RPA@PBEsol//r²SCAN+rVV10 gives the reaction HF(g) → HF(surface, split or whole) on rearranged model of F-containing a-SiO₂ with HF adsorbed at an areal density of 0.7 nm⁻² (periodic surface cell, 1.45 nm² in area) (remark: not checked against measurements; a rebuilt layer, which a real surface needn't reach; one patch of a glass that a learned potential made) a mean reaction energy (from zero up to this coverage) of -0.97 eV.
r²SCAN+rVV10 gives the reaction S(g) → S(surface) on bare RuAl(110) following sulfur adsorption, 8.0 × 10¹⁴ cm⁻² S added (periodic surface cell, 1.00 nm² in area) (remark: this method missed its lab check; r2SCAN+rVV10's magnetism here may be an artefact) a mean reaction energy (from zero up to this coverage) of -5.28 eV.
r²SCAN+rVV10 predicts that the reaction HI(g) → I(surface) + 1/2 H2(g) on Al(110) + 8.9 I/nm² (adsorbed on the bare surface) (periodic surface cell, 0.90 nm² in area) (remark: this method missed its lab check; a rebuilt layer, which a real surface needn't reach) has a mean reaction energy (from zero up to this coverage) of -1.49 eV.
r²SCAN+rVV10 gives the reaction H(surface) + HI(g) → I(surface) + H2(g) on Ge(111) with top-site H termination (one H per top Ge atom) and 7.2 I per nm² substituted for H (periodic surface cell, 1.25 nm² in area) (remark: this method missed its lab check on metals) a mean reaction energy (from zero up to this coverage) of -0.83 eV and a mean reaction energy (from 4.8 per nm² up to this coverage) of -0.59 eV.
RPBE//r²SCAN+rVV10 predicts that the reaction N(surface) + 3 HF(g) → 3 F(surface) + NH3(g) on AlN(10-10), with one F on each top Al and one H on each top N, after replacing 6.5 N per nm² by 3 F each (periodic surface cell, 0.93 nm² in area) (remark: not checked against measurements; a rebuilt layer, which a real surface needn't reach) has a mean reaction energy (from zero up to this coverage) of -2.63 eV and a mean reaction energy (from 4.3 per nm² up to this coverage) of -3.63 eV.
rev-vdW-DF2//r²SCAN+rVV10 gives the reaction HF(g) → HF(surface, split or whole) on rearranged form of amorphous Ta2O5 with OH, after adsorbing 6.3 HF per nm² (1.27 nm² cell) (remark: not checked against measurements; a rebuilt layer, which a real surface needn't reach; one patch of a glass that a learned potential made) a mean reaction energy (from zero up to this coverage) of -1.12 eV and a mean reaction energy (from 4.7 per nm² up to this coverage) of -0.99 eV.
r²SCAN+rVV10 gives the reaction 1/2 Cl2(g) → Cl(surface) on originally adsorbate-free Si(100) with buckled dimer rows in p(2×2) order, with 8.5 Cl nm⁻² added by adsorption (periodic surface cell, 1.18 nm² in area) (remark: this method missed its lab check on metals; a rebuilt layer, which a real surface needn't reach) a mean reaction energy (from zero up to this coverage) of -2.47 eV and a mean reaction energy (from 6.8 per nm² up to this coverage) of -0.96 eV.
rev-vdW-DF2//r²SCAN+rVV10 gives the reaction O(g) → O(surface) on 4H-SiC(0001), with one H on each top Si atom, after adsorbing 6.1 O per nm² (periodic surface cell, 0.98 nm² in area) (remark: r2SCAN+rVV10 missed its lab check on metals; a rebuilt layer, which a real surface needn't reach; on the hexagonally stacked one of this polytype's two terraces; this coverage is unstable against its neighbours, or a lower structure was missed) a mean reaction energy (from zero up to this coverage) of -6.73 eV.
r²SCAN+rVV10 predicts that the reaction HF(g) → HF(surface, split or whole) on rearranged model of F-containing a-HfO₂ with HF adsorbed at an areal density of 3.3 nm⁻² (periodic surface cell, 1.20 nm² in area) (remark: not checked against measurements; a rebuilt layer, which a real surface needn't reach; one patch of a glass that a learned potential made) has a mean reaction energy (from zero up to this coverage) of -1.42 eV and a mean reaction energy (from 1.7 per nm² up to this coverage) of -1.43 eV.
r²SCAN+rVV10 gives the reaction OH(surface) + 1/2 Br2(g) → Br(surface) + 1/2 O2(g) + 1/2 H2(g) on slab of GaN(0001) passivated with OH on ¾ of its uppermost Ga atoms and H₂O on the remaining ¼, after one-for-one replacement of OH by Br to a coverage of 5.7 Br/nm² (periodic surface cell, 1.05 nm² in area) (remark: not checked against measurements; a rebuilt layer, which a real surface needn't reach; the polar slab has an unscreened field; the starting surface has a lower form) a mean reaction energy (from zero up to this coverage) of 1.43 eV.
rev-vdW-DF2//r²SCAN+rVV10 predicts that the reaction N(surface) + 3 HCl(g) → 3 Cl(surface) + NH3(g) on initially clean β-Si₃N₄(10-10) with 0.8 N/nm² replaced by Cl (3 Cl per N) (periodic surface cell, 1.32 nm² in area) (remark: not checked against measurements; a rebuilt layer, which a real surface needn't reach) has a mean reaction energy (from zero up to this coverage) of -7.18 eV.
rev-vdW-DF2//r²SCAN+rVV10 predicts that the reaction O(surface) + H2S(g) → S(surface) + H2O(g) on initially bare monoclinic ZrO2(-111), after replacing 1.5 O per nm² by S (1.33 nm² cell) (remark: not checked against measurements) has a mean reaction energy (from zero up to this coverage) of -0.29 eV and a mean reaction energy (from 0.8 per nm² up to this coverage) of -0.22 eV.